Li2Tc4O9 [C2/c], (112) surface / r2SCAN / ionization potential 5.11 eV